Computed values

Tl2AlF5 (thallium aluminum fluoride) in Cmcm, no. 63 by r2SCAN (remark: has imaginary modes) => ω_max 653 1/cm, frequency of the uppermost LO branch as q → 0 652 1/cm